Computed values

| Crystal | System | Method | Remark | Excess energy per surface area (mean of both faces, relative to the equally strained crystal) [J/m²] | Energy relative to the bulk monoclinic (P21/c) phase without strain [meV per cation] |
|---|---|---|---|---|---|
| freestanding (001)-oriented ZrO2 thin film 6 cation layers thick, cut from the ferroelectric orthorhombic Pca2_1 phase | polar axis along c, under -1.5% biaxial strain, clean surfaces labeled by the as-cut polarization | one-shot HSE06 on r²SCAN+rVV10 orbitals and geometries | not checked against measurements; the film left that phase as it relaxed, and what it became depends on the search | 1.220 | 409.5 |